Calculated properties

Calculations on orthorhombic InPbPd [Ima2] with hybrid DFT (HSE06) yield a calculated band gap of 0.00 eV.

Calculations on the (110) surface of HfTiAuCu [P4mm] (6.9 Å film) with DFT-PBEsol yield a density of states within about 0.2 eV of the Fermi level of 0.853 states/eV per atom.

Calculations on a (110) slab of monoclinic CoFeSb$_4$ [P2/m] (slab thickness = 11.2 Å) with DFT (r2SCAN) (remark: doubtful) yield a work function of 4.66 eV.

With hybrid DFT (HSE06), we obtain for the (100) surface of TaTi2Si3 [P2/m] (8.4 Å film) a work function of 3.61 eV.